Calculated properties

NH2NH on ethylbenzene-modified Mo(110) (1.7 ethylbenzene molecules nm⁻²), 1.75 nm² cell, PhEt: ethylbenzene
functional: optB88-vdW//rev-vdW-DF2
remark: the same calculation in rev-vdW-DF2 missed its lab check on clean surfaces; the search may have missed a lower arrangement of the layer; the clean surface's cell may differ in width
change in adsorption energy from the clean surface (positive if weaker): 0.24 eV